Formula	Space group	System	Theory	Remark	Result
Y2SiS	I41/amd	(101) surface, 10.1 Å film	MS-PBEl	doubtful: it includes the strain energy of another functional's geometry	surface energy γ 1.2 J m⁻²
RuIr	I41/amd	(110) surface, 9.4 Å film	vdW-DF-cx	-	mean density of states in a window of roughly ±0.2 eV centred on EF 1.273 states/eV per atom